Simulation summary

At the mBJ level, NaCrSSe (R3m, no. 160) shows a net magnetic moment μ of 0.75 μB per atom.